DFT results

We ran r²SCAN+rVV10 on ScTiIrNi in F-43m, cubic and found that its formation energy is -0.72 eV per atom.
When a ruthenium-for-titanium substitution (Ru_{Ti}) in TiS (titanium monosulfide) in P63/mmc, hexagonal (substituted fraction x = 1/18) is calculated with r2SCAN meta-GGA, the length of lattice vector a is 3.280 angstrom, the c lattice constant is 6.358 angstrom, the average nearest-neighbor distance at the 6-coordinate dopant site is 2.501 angstrom and the relative change in volume per atom is -0.106 %.
When Sc3Zr3MnBiSb in P-6, hexagonal is calculated with PBEsol+DMFT, the largest long-lived d-shell local moment in the paramagnetic state is 1.178 μ_B, the largest unscreened (instantaneous) d-shell local moment is 2.341 μ_B and the mass enhancement factor is 1.281.
We ran mBEEF on a neutral Te-on-Ti antisite (9-fold site) in Ti3Te2 in I4/mmm (45-atom cell) and found that its N(E) within ~0.4 eV of EF is 0.721 states/eV per atom.
We ran r2SCAN meta-GGA on the (100) surface of HfTaGe in I4/mmm (7.7 Å film) and found that its average nearest-neighbor distance ⟨dNN⟩ is 2.742 angstrom, its slab thickness between the outermost nuclei is 6.101 angstrom and its shortest interatomic distance d_min is 2.715 angstrom.
We ran r2SCAN meta-GGA on a zinc-for-aluminum substitution (Zn_{Al}) in AuCu2AlS4 in I-42m, tetragonal (substituted fraction x = 1/4) and found that its N(E) within ~0.4 eV of EF is 0.604 states/eV per atom.
When an antimony-for-arsenic substitution (Sb_{As}) (site 2 of 3) in Ga5Al2PAs6 in I-4m2, tetragonal (substituted fraction x = 1/12) is calculated with HSE06 hybrid DFT, the calculated largest energy gap near the Fermi level is 1.513 eV and the calculated energy separation between the highest filled and lowest empty states is 1.513 eV.
When an arsenic-for-bismuth substitution (As_{Bi}) (site 2 of 2) in SrBiO3 in C2/c, monoclinic (substituted fraction x = 1/8) is calculated with HSE06 hybrid DFT (remark: doubtful: it includes the strain energy of another functional's geometry), the ΔE_sub is -1.23 eV.